Simulation summary

crystal & symmetry & case & theory & remark & result \\
\hline
Cs2TlBr3 & Immm & - & vdW-DF2 & doubtful & harmonic mean of the directional hole effective masses 1.338 m₀ \\
monoclinic ordered Ca2Mg0.5Cd0.5PAs & Cm & +1% biaxial strain in the (001) plane & r2SCAN & - & harmonic mean of the directional hole effective masses 0.397 m₀; energy difference ΔE with respect to the unstrained lattice 1.552 meV per atom; average of the two in-plane principal stresses (tension taken as positive) 1.062 GPa \\